DFT results

## amorphous In-Ga-Zn oxide (In:Ga:Zn = 4:1:1), O atom (bonded to 3 In; 3.66 Å from the defect) at an O vacancy (charge +2; the missing O was bonded to 4 In; nearest metals In at 2.2 Å, In at 2.2 Å, In at 2.7 Å, In at 3.4 Å and In at 3.7 Å)
HSE06 on r2SCAN geometries results
remark: such values missed their lab check; a learned potential made the glass; includes a lasting rearrangement of the glass
electric quadrupole coupling constant C_Q of the O-17 nucleus: 4.63 MHz

## amorphous InGaZnO4 (a-InGaZnO4), O atom (bonded to 1 In, 1 Ga and 2 Zn; 3.03 Å from the defect) at an O vacancy (charge 0; the missing O was bonded to 1 In, 1 Ga and 1 Zn; nearest metals In at 1.6 Å, Ga at 1.6 Å, Zn at 2.7 Å, Zn at 3.1 Å and Ga at 3.4 Å)
LAK on r2SCAN geometries results
remark: such values missed their lab check; a learned potential made the glass
electric quadrupole coupling constant C_Q of the O-17 nucleus: 1.90 MHz

## amorphous In-Ga-Zn oxide (In:Ga:Zn = 2:1:1), O atom (bonded to 1 In and 3 Zn at 2.00 to 2.11 Å), defect-free, quenched sample 3
HSE06 on r2SCAN geometries results
remark: such values missed their lab check; a learned potential made the glass; the sign means little, as η is near 1
electric quadrupole coupling constant C_Q of the O-17 nucleus: 2.72 MHz

## amorphous InGaZnO_x (In/Ga/Zn molar ratio 2/1/2), O atom (bonded to 1 In and 3 Zn; 3.50 Å from the defect) at an O vacancy holding two H (charge 0; as two H on metals; the missing O was bonded to 2 In and 2 Zn; nearest metals In at 2.2 Å, In at 2.2 Å, Zn at 2.6 Å, Zn at 3.1 Å and In at 3.7 Å)
LAK on r2SCAN geometries results
remark: such values missed their lab check; a learned potential made the glass
electric quadrupole coupling constant C_Q of the O-17 nucleus: 2.31 MHz

## amorphous InGaZnO_x (In/Ga/Zn molar ratio 5/1/6), O atom (bonded to 2 In and 2 Zn; 3.58 Å from the defect) at an O vacancy holding one H (charge +1; as H on metal; the missing O was bonded to 2 In and 2 Zn; nearest metals Zn at 1.9 Å, In at 2.0 Å, In at 2.2 Å, Zn at 2.4 Å and Zn at 3.0 Å)
DFT-r2SCAN results
remark: such values missed their lab check; a learned potential made the glass
electric quadrupole coupling constant C_Q of the O-17 nucleus: 2.25 MHz
asymmetry η_Q of the quadrupole coupling tensor: 0.81

## amorphous In-Ga-Zn oxide (In:Ga:Zn = 2:1:3), O atom (bonded to 2 In and 2 Zn; 2.44 Å from the defect) at an O vacancy holding one H (charge +1; as H on metal; the missing O was bonded to 2 In and 2 Zn; nearest metals In at 1.9 Å, Zn at 1.9 Å, In at 2.4 Å, Zn at 2.4 Å and Zn at 3.7 Å)
LAK on r2SCAN geometries results
remark: such values missed their lab check; a learned potential made the glass
electric quadrupole coupling constant C_Q of the O-17 nucleus: 2.32 MHz

## amorphous In-Ga-Zn oxide (In:Ga:Zn = 4:2:3), O atom (neighbours Ga at 1.90 Å (which has 4 O), Ga at 1.99 Å (4 O), In at 2.19 Å (5 O), In at 2.54 Å (5 O); 2.11 Å from the defect) at an O vacancy (charge +2; the missing O was bonded to 3 In; nearest metals In at 2.3 Å, In at 2.4 Å, In at 2.7 Å, Ga at 3.0 Å and Zn at 3.1 Å)
DFT-r2SCAN results
remark: such values missed their lab check; a learned potential made the glass; includes a lasting rearrangement of the glass; the sign means little, as η is near 1
electric quadrupole coupling constant C_Q of the O-17 nucleus: -2.94 MHz
asymmetry η_Q of the quadrupole coupling tensor: 0.84

## indium gallium oxide (amorphous, 1 In per 5 Ga), O atom (bonded to 1 In and 3 Ga; 2.67 Å from the defect) at an O vacancy holding one H (charge -1; as H on metal; the missing O was bonded to 3 Ga; nearest metals Ga at 1.6 Å, In at 1.8 Å, Ga at 2.1 Å, Ga at 3.1 Å and Ga at 3.4 Å)
DFT-r2SCAN results
remark: such values missed their lab check; a learned potential made the glass; metals trap two of the electrons, and in HSE06 such forms are almost never as stable as charge +1
electric quadrupole coupling constant C_Q of the O-17 nucleus: 2.22 MHz
asymmetry η_Q of the quadrupole coupling tensor: 0.64

## amorphous Ga2O3 (a-Ga2O3), O atom (bonded to 3 Ga; 3.18 Å from the defect) at an O vacancy holding two H (charge 0; as two H on metals; the missing O was bonded to 4 Ga; nearest metals Ga at 1.8 Å, Ga at 2.1 Å, Ga at 2.2 Å, Ga at 2.3 Å and Ga at 3.2 Å)
DFT-r2SCAN results
remark: such values missed their lab check; a learned potential made the glass
electric quadrupole coupling constant C_Q of the O-17 nucleus: 5.74 MHz
asymmetry η_Q of the quadrupole coupling tensor: 0.53

## amorphous InGaZnO_x (In/Ga/Zn molar ratio 1/1/2), O atom (bonded to 1 Ga and 2 Zn at 1.82 to 1.93 Å), pristine, quenched model 2
HSE06 on r2SCAN geometries results
remark: such values missed their lab check; a learned potential made the glass
electric quadrupole coupling constant C_Q of the O-17 nucleus: 3.78 MHz

## amorphous In-Ga-Zn oxide (In:Ga:Zn = 1:4:1), O atom (bonded to 2 Ga and 1 Zn; 3.19 Å from the defect) at an O vacancy (charge 0; the missing O was bonded to 3 Ga; nearest metals Ga at 1.6 Å, Ga at 1.7 Å, Ga at 2.4 Å, Ga at 2.8 Å and Ga at 3.2 Å)
HSE06 on r2SCAN geometries results
remark: such values missed their lab check; a learned potential made the glass
electric quadrupole coupling constant C_Q of the O-17 nucleus: 3.58 MHz

## indium zinc oxide (amorphous, 1 In per 1 Zn), O atom (bonded to 2 In and 1 Zn; 3.18 Å from the defect) at interstitial H (charge -1; as H on metal; nearest metals In at 1.8 Å, Zn at 2.3 Å, Zn at 2.7 Å, Zn at 2.9 Å and Zn at 3.0 Å)
DFT-r2SCAN results
remark: such values missed their lab check; a learned potential made the glass; usually not the lowest form at this charge; includes a lasting rearrangement of the glass
electric quadrupole coupling constant C_Q of the O-17 nucleus: 3.53 MHz
asymmetry η_Q of the quadrupole coupling tensor: 0.11

## gallium zinc oxide (amorphous, 1 Ga per 1 Zn), O atom (bonded to 3 Ga at 1.82 to 1.88 Å), pristine, quenched model 2
DFT-r2SCAN results
remark: such values missed their lab check; a learned potential made the glass
electric quadrupole coupling constant C_Q of the O-17 nucleus: 6.10 MHz
asymmetry η_Q of the quadrupole coupling tensor: 0.34

## indium zinc oxide (amorphous, 1 In per 3 Zn), O atom (bonded to 4 Zn; 2.94 Å from the defect) at an O vacancy (charge +2; the missing O was bonded to 1 In and 3 Zn; nearest metals Zn at 1.9 Å, In at 2.6 Å, Zn at 2.7 Å, Zn at 2.7 Å and Zn at 3.1 Å)
HSE06 on r2SCAN geometries results
remark: such values missed their lab check; a learned potential made the glass
electric quadrupole coupling constant C_Q of the O-17 nucleus: -2.22 MHz

## amorphous InGaZnO_x (In/Ga/Zn molar ratio 1/3/2), O atom (bonded to 1 In and 2 Ga at 1.82 to 2.12 Å), pristine, quenched model 1
r2SCAN with semicore states results
remark: such values missed their lab check; a learned potential made the glass
electric quadrupole coupling constant C_Q of the O-17 nucleus: 4.36 MHz

## gallium zinc oxide (amorphous, 1 Ga per 2 Zn), O atom (bonded to 3 Ga; 2.50 Å from the defect) at interstitial H (charge -1; as a hydroxyl; nearest metals Ga at 2.3 Å, Ga at 2.5 Å, Ga at 2.6 Å, Zn at 3.1 Å and Zn at 3.1 Å)
DFT-r2SCAN results
remark: such values missed their lab check; a learned potential made the glass; metals trap two of the electrons, and in HSE06 such forms are almost never as stable as charge +1
electric quadrupole coupling constant C_Q of the O-17 nucleus: 5.65 MHz
asymmetry η_Q of the quadrupole coupling tensor: 0.24

## amorphous In-Ga-Zn oxide (In:Ga:Zn = 3:1:2), O atom (bonded to 3 In and 1 Zn; 2.59 Å from the defect) at an O vacancy (charge 0; the missing O was bonded to 3 In; nearest metals In at 1.3 Å, In at 1.9 Å, In at 2.6 Å, In at 3.6 Å and Zn at 3.8 Å)
LAK on r2SCAN geometries results
remark: such values missed their lab check; a learned potential made the glass
electric quadrupole coupling constant C_Q of the O-17 nucleus: -2.34 MHz

## amorphous In-Ga-Zn oxide (In:Ga:Zn = 2:2:1), O atom (bonded to 3 Ga; 3.27 Å from the defect) at interstitial H (charge +1; as a hydroxyl; nearest metals Ga at 2.4 Å, Zn at 2.6 Å, In at 2.7 Å, Ga at 2.8 Å and In at 2.9 Å)
DFT-r2SCAN results
remark: such values missed their lab check; a learned potential made the glass
electric quadrupole coupling constant C_Q of the O-17 nucleus: 4.80 MHz
asymmetry η_Q of the quadrupole coupling tensor: 0.86

## amorphous InGaZnO_x (In/Ga/Zn molar ratio 5/1/3), O atom (bonded to 3 In; 3.02 Å from the defect) at an O vacancy (charge +2; the missing O was bonded to 2 In and 2 Zn; nearest metals Zn at 2.3 Å, In at 2.6 Å, Zn at 2.8 Å, In at 2.8 Å and Ga at 3.1 Å)
DFT-r2SCAN results
remark: such values missed their lab check; a learned potential made the glass; includes a lasting rearrangement of the glass
electric quadrupole coupling constant C_Q of the O-17 nucleus: 4.30 MHz
asymmetry η_Q of the quadrupole coupling tensor: 0.46